* TiPt$_{2}$Al$_{2}$ (space group Pmmn): r2SCAN meta-GGA colour CIELAB (L*) 76, colour CIELAB (a*) -3, colour CIELAB (b*) 5, colour CIELAB (C*) 6